Simulation summary

Calculations on CsKZnS2O6 (R3m) with SevenNet-0 (machine-learned potential) yield an elastic Debye temperature of 289.0 K.
With PBEsol, we obtain for a nitrogen-for-oxygen substitution (4-fold site) in SnSiO₄ (Cmmm) (12.5% N substitution) a net spin moment of the cell of 1 μB and a largest spin moment on one atom of 0.585 μB.
Calculations on a Co₂GeSi(001) slab (P2₁) (film thickness 9.0 Å) with PBEsol yield a surface energy of 2.2 J/m2.
Calculations on a TiWO₅(100) slab (Pmn2₁) (film thickness 7.6 Å) with PBE (remark: doubtful: it includes the strain energy of another functional's geometry) yield a surface energy of 0.5 J/m2.
With RPBE, we obtain for an In₂AsSb(11-20) slab (P3m1) (film thickness 4.4 Å) an ionization potential of 5.0 eV.
Calculations on a LaMn₂Si₂(101) slab (I4/mmm) (film thickness 3.8 Å) with PBE yield a calculated band gap of 0.0 eV.
With r2SCAN, we obtain for rock-salt ScS (Fm-3m) a density of states within about 0.2 eV of the Fermi level of 0.491 states/eV per atom and a mean Fermi velocity of 7.785 10⁵ m/s.
With HSE06@PBE, we obtain for an In₂AlAs₃(100) slab (I-4m2) (film thickness 4.3 Å) a calculated smallest direct gap of 2.194 eV.
With r2SCAN, we obtain for a magnesium-for-indium substitution in zinc-blende indium antimonide (sublattice concentration 1/16) a substitution energy of 0.0 eV.
With LDA (VWN), we obtain for HfTa₂Mo₂WC₆ (Pm) (remark: doubtful: it includes the strain energy of another functional's geometry) an energy of mixing from HfTa2Mo3C6 and HfTa2W3C6 in the Pm structure of -2.395 meV/atom.
With LDA, we obtain for a selenium-for-sulfur substitution (next to 3 Hf) in NbHf₂S₂Te₄ (P3m1) (sublattice concentration 1/8) (remark: doubtful: it includes the strain energy of another functional's geometry) a substitution energy of 0.7 eV.
Calculations on the (10-10) surface of 2H-SiC (P63mc) (10.7 Å film, hydrogen-capped) with PBE+D3 (remark: doubtful: it includes the strain energy of another functional's geometry) yield a surface energy relative to the bulk and H2 molecules of 0.070 J/m².
With PBEsol, we obtain for a GaAlPSb(11-20) slab (P3m1) (film thickness 6.1 Å) an electron affinity of 4.7 eV.
With PBEsol, we obtain for a WIrO₄(001) slab (P2₁/c) (film thickness 7.8 Å) a density of states within about 0.2 eV of the Fermi level of 0.453 states/eV per atom.
With r2SCAN, we obtain for a boron-for-nitrogen substitution in Hf₃CN₂ (P-3m1) (sublattice concentration 1/8) a lattice constant a of 3.242 Å, a lattice constant c of 7.924 Å, a mean distance from the doped site to its 6 nearest neighbours of 2.292 Å and a change in volume per atom of 1.725 %.
Calculations on a tellurium-for-bromine substitution in a sheet of NiBr₂ (nickel(II) bromide) (sublattice concentration 1/24) with PBEsol yield a substitution energy of 1.5 eV.
With PBEsol, we obtain for a HfTiN₂(010) slab (C2/m) (film thickness 4.6 Å) a mean distance to the nearest neighbour of 2.106 Å, a distance between the film's outermost nuclei of 2.995 Å and a shortest distance between two atoms of 2.050 Å.
Calculations on a CoCu₂(111) slab (Fm-3m) (film thickness 12.8 Å) with PBE (remark: doubtful: the cells may differ in a second way, such as a distortion that only some of them made, so their differences needn't come from the stated change) yield a magnetic moment of 0.5 μB/atom.
Calculations on a (110) film of RuRhAl2 (about 10 Å thick, with Si for the outermost Al) with PBEsol yield a calculated band gap of 0.0 eV.
Calculations on a neutral vacant platinum site (5-fold site) in MoPt₂Si₃ (Pmc2₁) (24-atom host supercell, chemical potentials taken from the elemental phases) with optB88-vdW (remark: doubtful: it includes the strain energy of another functional's geometry) yield a formation energy of 2.1 eV.
Calculations on a neutral vacant germanium site (site 1 of 5) in Ge₇Si (Pmm2) (Si-rich limit, 32-atom supercell under +3% (100) biaxial strain ({110} of the parent cubic lattice)) with PBE (remark: doubtful: it includes the strain energy of another functional's geometry) yield a formation energy of 2.5 eV.
With LDA, we obtain for an aluminum-for-tin substitution in SnC₇ (P-43m) (sublattice concentration 1/4) a substitution energy of -3.7 eV.
Calculations on a molybdenum-for-tungsten substitution in spinel sodium tungstate (sublattice concentration 1/4) with LDA (remark: doubtful: it includes the strain energy of another functional's geometry) yield a substitution energy of 0.4 eV.
Calculations on wurtzite aluminum nitride (P6₃mc) with r2SCAN yield an elastic constant C44 of 123.1 GPa, a Poisson's ratio (Hill average) of 0.239, a longitudinal speed of sound in a polycrystal of 10.88 km/s, a transverse speed of sound in a polycrystal of 6.371 km/s and an elastic Debye temperature of 963.4 K. In the lab, it shows a C44 of 118 GPa (hexagonal, single crystal, 298 K), a Poisson's ratio of 0.238 (ceramic, hot pressed, 1% porosity), a longitudinal speed of sound of 10127 m/s (wurtzite), a transverse speed of sound of 6333 m/s, or 6.333 km/s (wurtzite) and a Debye temperature of 1150 K (wurtzite).
Calculations on a neutral vacant aluminum site (6-fold site) in θ-aluminum oxide (C2/m) (30-site supercell) with PBE yield a calculated widest gap near the Fermi level of 4.800 eV and a calculated gap between filled and empty levels of 0.000 eV. As measured, undoped Al2O3 (θ, C2/m) has a band gap of 7.4 eV.
With LDA, we obtain for a germanium-for-phosphorus substitution in Al₃PAs₂ (Imm2) (sublattice concentration 1/5) a substitution energy of 2.2 eV.
With revPBE, we obtain for a neutral vacant yttrium site in YAl₃O₆ (R3) (40-atom host supercell, chemical potentials taken from the elemental phases) (remark: doubtful: it includes the strain energy of another functional's geometry) a formation energy of 11.8 eV.
With B3LYP, we obtain for N substituting for S (site 1 of 3) in Sn2S3Se (P3m1) (1 in 12) a net spin moment of the cell of 1 μB and a largest spin moment on one atom of 0.591 μB.
Calculations on Cd2PI (P3m1) with PBEsol yield an elastic constant C44 of 2.13 GPa.
With PBE, we obtain for Ga₂Al₂SbAs₃ (R3m) (remark: doubtful: the cell is unstable against strain in DFT) an elastic constant C11 of 79.11 GPa, an elastic constant C12 of 67.94 GPa, an elastic constant C13 of 27.11 GPa, an elastic constant C33 of 115.8 GPa, an elastic constant C44 of 30.69 GPa and a shear modulus (Hill average) of 21.70 GPa.
Calculations on the (100) facet of MgSiO₃ (magnesium metasilicate) (C2/m) (film thickness 12.6 Å) with PBE yield an electron affinity of 3.2 eV.
With PBE, we obtain for a NaAlAsI(110) slab (Fmmm) (film thickness 5.9 Å) an electron affinity of 3.7 eV.